Calculated properties

HSE06 hybrid DFT gives Ta(i)[0] in Ta4SnC2As (P-6m2, no. 187) (32 atoms per supercell, pure elements as reference) (remark: doubtful: it includes the strain energy of another functional's geometry) an energy of formation of 5.1 eV. N12 gives Ni(W)[0] in WMoRuNi (Pmmm, no. 47) (32 atoms per supercell, pure elements as reference) (remark: doubtful: it includes the strain energy of another functional's geometry) an energy of formation of 0.4 eV. r2SCAN meta-GGA gives Cl(i)[0] in Tl2MnCl2Br4 (I4/mmm, no. 139) (36 atoms per supercell, pure elements as reference) (remark: doubtful: the cell's symmetry or starting geometry may have kept it from a lower structure) an energy of formation of 1.6 eV. DFT (PBEsol) predicts that V(Ce)[0] in Ce4Rh12Si (Im-3m, no. 229) (34 atoms per supercell, pure elements as reference) has an energy of formation of 5.9 eV. DFT (PBEsol) gives V(Zr)[0] (3-fold site) in Zr4InN2 (Cmcm, no. 63) (28 atoms per supercell, pure elements as reference) (remark: doubtful: it relaxed to a cell whose proportions differ from the given one's by over 8%) an energy of formation of 2.4 eV. OFR2 gives a neutral Sr vacancy in SrAu2Al2 (P4/nmm) (40-atom cell, from the pure elements) (remark: doubtful: it includes the strain energy of another functional's geometry) an energy of formation of 3.5 eV. rMS-RPBEl predicts that Ag(Bi)[0] (site 1 of 2) in LiAgBi2Se4 (P2/m, no. 10) (32 atoms per supercell, pure elements as reference) (remark: doubtful: it includes the strain energy of another functional's geometry) has an energy of formation of 1.2 eV. DFT (PBEsol) gives a neutral Nb vacancy (4-fold site) in BaNb5O8 (P4/m) (28-atom cell, from the pure elements) an energy of formation of 4.0 eV. DFT-LDA predicts that V(Zr)[0] in ZrCo4P2 (P4_2/mnm, no. 136) (28 atoms per supercell, pure elements as reference) (remark: doubtful: it includes the strain energy of another functional's geometry) has an energy of formation of 4.3 eV. HSE06 hybrid DFT predicts that Se(Br)[0] in a sheet of PtSe2Br2 (20 atoms per supercell, pure elements as reference) has an energy of formation of 1.4 eV. r2SCAN+D4 gives In(Al)[0] (site 2 of 2) in ordered In0.625Al0.375N (Pm, no. 6) (32 atoms per supercell, pure elements as reference) (remark: doubtful: it includes the strain energy of another functional's geometry) an energy of formation of 3.3 eV. HSE06 hybrid DFT predicts that a neutral Cu vacancy (14-fold site) in YCu6Ge2 (P4/mmm) (36-atom cell, from the pure elements) (remark: doubtful: it includes the strain energy of another functional's geometry) has an energy of formation of 0.9 eV. PET-MAD-S 1.6 (machine-learned potential) gives a neutral Ta-on-Zr antisite in ZrTa2C3 (C2/c) (36-atom cell, from the pure elements) an energy of formation of 0.7 eV. DFT (PBEsol) predicts that Sc(Pt)[0] in Sc3Pt2Au (P4/mmm, no. 123) (24 atoms per supercell, pure elements as reference) has an energy of formation of 2.6 eV. r2SCAN meta-GGA predicts that V(Ga)[0] (site 1 of 5) in Ga5AlP5As (P3m1, no. 156) (48 atoms per supercell, pure elements as reference) has an energy of formation of 4.5 eV. SOGGA gives V(Sn)[0] in Ba3MnSn2O9 (P-3m1, no. 164) (30 atoms per supercell, pure elements as reference) (remark: doubtful: it includes the strain energy of another functional's geometry) an energy of formation of 8.0 eV.